With r2SCAN meta-GGA, we obtain for the (112̄0) surface plane of rhombohedral ScZrP₂ (space group R3̄m) (7.4 Å film) (remark: doubtful) a density of states within about 0.2 eV of the Fermi level of 0.476 states/eV per atom.

Calculations on ScGaO3 (space group P63/mmc) with r2SCAN meta-GGA yield a volume of 11.0 Å³/atom.

Calculations on Li substituting for Cu (site 9 of 10) in AgCu19 (space group P-1) (1 in 38) with BLYP yield a density of states within about 0.4 eV of the Fermi level of 0.276 states/eV per atom.

With DFT (PBEsol), we obtain for Ti4Nb4Mo7Pb (space group Imma) (far pair) a density of states within about 0.4 eV of the Fermi level of 0.940 states/eV per atom.

Calculations on a neutral vacant tin site in a sheet of ZrTiSnS₆ (36-atom cell) with DFT (PBEsol) yield an electron affinity of 5.75 eV.

Calculations on a neutral vacant tellurium site (site 6 of 8) in rhombohedral BeCd₂Zn₅Te₈ (space group R3m) (48-atom cell, from the pure elements) with PET-OMat-S+D3(BJ) (machine-learned potential) yield a formation energy of 3.40 eV.

With SCAN+rVV10, we obtain for the (010) surface plane of monoclinic Mg₆S₅Se (space group C2/m) (5.5 Å film) a surface energy of 1.33 J/m2.

With r2SCAN meta-GGA, we obtain for ruthenium substituting for germanium in orthorhombic copper germanate (12.5% Ru) (remark: not the ground state) a net spin moment of the cell of 8 μB and a largest spin moment on one atom of 0.714 μB.

Calculations on the (110) surface plane of monoclinic Co₂Pd₃Ni₄ (space group C2/m) (10.2 Å film) with DFT-LDA (remark: doubtful: it includes the strain energy of another functional's geometry) yield a surface energy of 2.84 J/m2.

Calculations on scandium substituting for tungsten in scheelite strontium tungstate (space group I4₁/a) (1 in 10) with DFT (PBEsol) yield a net spin moment of the cell of 3 μB and a largest spin moment on one atom of 0.738 μB.

Calculations on the (111) surface plane of L12 Co₃Pd (8.3 Å film) with DFT (PBEsol) yield a net magnetic moment of 1.40 μB/atom.

With r2SCAN+rVV10, we obtain for tetragonal ZrNiSi (space group P4/nmm) a volume of 15.0 Å³/atom.

With HSE06 hybrid DFT, we obtain for triclinic Sn₄RuP₄ (space group P1) a density of 5.923 g/cm³, a mean distance to the nearest neighbour of 2.471 Å, a lattice constant a of 5.411 Å, a lattice constant b of 6.129 Å, a lattice constant c of 6.737 Å and a mean distance from Sn to its 4 nearest neighbours of 2.576 Å.

Calculations on TiSiO4 (space group P21/c) with DFT (PBEsol) yield a volume of 9.0 Å³/atom.

With PET-MAD-S 1.6 (machine-learned potential), we obtain for L12 TaIr₃ (space group Pm3̄m) a bulk modulus of 273 GPa.

With r2SCAN meta-GGA, we obtain for the (101̄0) surface plane of hexagonal W₂Fe₃Si (space group P6₃/mmc) (12.2 Å film) a calculated band gap of 0.00 eV.

With PBEsol+SOC, we obtain for the (110) surface plane of tetragonal Pt₃Ni₂Au (space group P4/mmm) (3.9 Å film) a work function of 5.54 eV.

Calculations on MnRu3In4Sn4 (space group P4) with DFT (PBEsol) yield a density of states within about 0.4 eV of the Fermi level of 0.699 states/eV per atom, a spin polarisation near the Fermi level of -8.44 %, a largest spin moment on one atom of 2.777 μB and an energy of mixing from RuInSn and MnInSn in the P4/mbm structure of 2.161 meV/atom.

Calculations on the (110) surface plane of orthorhombic Ti₂V₂GaS₈ (space group Imm2) (14.5 Å film) with HSE06 hybrid DFT yield a largest spin moment on one atom of 2.134 μB.

With HSE06 hybrid DFT, we obtain for a neutral vacant arsenic site in tetragonal SrAu₄As₂ (space group P4₂/mnm) (28-atom cell, from the pure elements) (remark: doubtful: it includes the strain energy of another functional's geometry) a formation energy of 0.70 eV.

Calculations on a neutral palladium-on-scandium antisite (next to 8 Pd and 6 Sc) in tetragonal Sc₄IrPd₃ (space group P4/mmm) (32-atom cell) with r2SCAN+SOC yield a density of states within about 0.4 eV of the Fermi level of 0.565 states/eV per atom.

Calculations on monoclinic Mg₄Zn₃CdTe₈ (space group C2) with HSE06 hybrid DFT yield a calculated band gap of 2.60 eV.

With r2SCAN meta-GGA, we obtain for monoclinic In₃P₂Sb (space group Cm) a lattice constant a of 14.38 Å, a lattice constant b of 4.318 Å and a lattice constant c of 12.28 Å.

Calculations on the (11-20) surface of V3Cr4 (space group R3m) (4.0 Å film) with r2SCAN+rVV10 yield a work function of 4.71 eV.